Cu2CdSnTe4(101)/CaMg2As2(0001) interface by r²SCAN+rVV10 -> ideal work of separation (W_sep) 0.71 J/m2, closest atomic contact across the interface 2.72 Å, dipole potential step across the interface 1.09 eV
lead telluride (100) on a Ba2ZrO4(001) substrate by r²SCAN+rVV10 with HSE06 band edges -> valence band offset ΔE_v (positive if lower in Ba2ZrO4) 1.96 eV